Calculated properties

## RuGe (C2/m), -1% strain applied along the [001] axis
PBEsol results
cell volume per atom: 15.0 Å³/atom

## NbMo2PtSe8 (P2/m)
r2SCAN+rVV10 results
cell volume per atom: 21.6 Å³/atom

## Co5MoTi6 (Immm)
SevenNet-0 (machine-learned potential) results
cell volume per atom: 13.6 Å³/atom

## BC2V6 (R-3), -0.5% isotropic strain within the (0001) plane
r²SCAN results
cell volume per atom: 10.9 Å³/atom